Calculated properties

r²SCAN+U predicts that Li2CrCl4 (space group #12) (remark: without LO-TO splitting) has an ω_max(Γ) of 354 1/cm.

r²SCAN+rVV10 predicts that NaInTe2 (space group #140) (remark: without LO-TO splitting) has an ω_max(Γ) of 194 1/cm.

r²SCAN+rVV10 predicts that Ba2OTe (space group #129) (remark: without LO-TO splitting) has an ω_max(Γ) of 379 1/cm.

DFT (r2SCAN) gives Mg2B24C (space group #118) (remark: without LO-TO splitting) an ω_max(Γ) of 1121 1/cm.

r²SCAN+U gives 2H-BaNiO3 (space group #194) (remark: without LO-TO splitting) an ω_max(Γ) of 647 1/cm.

r²SCAN+rVV10 predicts that K2Te2 (space group #189) (remark: without LO-TO splitting) has an ω_max(Γ) of 176 1/cm.

r²SCAN+rVV10 predicts that Al2Si4O10(O2) (space group P-1) (remark: without LO-TO splitting) has an ω_max(Γ) of 1127 1/cm.

DFT (r2SCAN) gives Tl6Si2O7 (space group #147) (remark: without LO-TO splitting) an ω_max(Γ) of 1028 1/cm.